Simulation summary

| Crystal | Symmetry | System | Theory | Remark | Result |
|---|---|---|---|---|---|
| wolframite-type gallium tantalate | - | - | PET-OMAD-S (machine-learned potential) | - | lowest ω_opt(Γ) (< 0 if imaginary) 116.0 cm⁻¹ |
| NiCo3Ir | Imm2 | - | r2SCAN+SOC | - | theoretical band gap 0.00 eV |
| Li2CuPS4 | I-42m | - | r2SCAN | - | mean atomic volume 18.3 Å^3/atom |
| HgCr2O4 | I41/amd | - | PBEsol | doubtful: the gap is so narrow that the bands may be inverted | directional harmonic mean hole mass ⟨1/mh*⟩⁻¹ 2.659 m0 |
| Ge3SbO4F3 | R3 | - | r2SCAN | doubtful: it includes the strain energy of another functional's geometry | ΔHf -1.62 eV atom⁻¹ |
| SnEu2SeTe2 | Imm2 | - | r2SCAN | - | total magnetic moment per atom 2.33 μ_B/atom |
| CoRu7W2 | P3m1 | [1-100]–[0001] shear strain: +6.75% | HSE06 | doubtful: the cells may be in different spin or electronic states, so their differences needn't come from the stated change | total magnetic moment per atom 0.17 μ_B/atom |
| Bi4Sb2Se9 | Cm | - | LDA | - | ΔHf -0.37 eV atom⁻¹ |
| In3Ru | P4_2/mnm | - | r2SCAN | - | theoretical band gap 0.39 eV |
| BeCu4S5 | R3m | - | PBEsol | - | D(E) averaged from about 0.2 eV below to about 0.2 eV above EF 0.626 states/eV per atom |
| A15 Mo3Ge | - | at 4.5 GPa | LAK | - | D(E) averaged from about 0.2 eV below to about 0.2 eV above EF 0.473 states/eV per atom |
| CoTa | P4/nmm | - | PBEsol | doubtful: it relaxed to a cell whose proportions differ from the given one's by over 8% | mean atomic volume 13.9 Å^3/atom |
| In7Cd | Fm-3m | - | r2SCAN | - | ΔHf 0.01 eV atom⁻¹ |
| InNF | C2/m | - | r2SCAN+rVV10 | - | CBM effective mass 0.58 m0 |
| ordered Ba0.25Ca0.75O | Cmmm | - | mBEEF | - | mean atomic volume 16.0 Å^3/atom |
| ordered Cs3Ta0.5Nb0.5Po4 | P-43m | - | HLE17 | - | directional harmonic mean hole mass ⟨1/mh*⟩⁻¹ 1.281 m0 |
| Sn4PtNiFe2Ta4 | I-4 | - | r2SCAN | - | CBM effective mass 0.81 m0 |
| Re2WS6 | P-6m2 | - | BEEF-vdW | - | mean atomic volume 20.4 Å^3/atom |
| AlGa2In4P7 | R3m | ε_[1-100] = +1%, uniaxial | PET-MAD-S 1.6 (machine-learned potential) | - | mean atomic volume 23.5 Å^3/atom |
| Al2In2PbSrTe8 | P422 | - | PET-MAD-S 1.6 (machine-learned potential) | - | c44 13.36 GPa; Poisson's ratio (Voigt–Reuss–Hill average) 0.272; polycrystalline longitudinal elastic wave velocity vl 2.848 km/s; aggregate shear-wave velocity VS 1.593 km/s; ΘD (elastic) 161.3 K |
| Ag4SiCO6 | Pm | - | MACE-MPA-0 (machine-learned potential) | - | mean atomic volume 13.3 Å^3/atom |
| ordered NaIn0.5Al0.5Te2 | I-4 | - | WC | - | CBM effective mass 0.21 m0 |
| FeCaTeO6 | P312 | parallel spins | PBEsol+SOC | - | highest spin magnetic moment among all atomic sites 1.678 μ_B; maximum absolute m_orb over all atomic sites 0.106 μ_B |
| MoNb | C2/m | - | optPBE-vdW | - | D(E) averaged from about 0.2 eV below to about 0.2 eV above EF 0.663 states/eV per atom |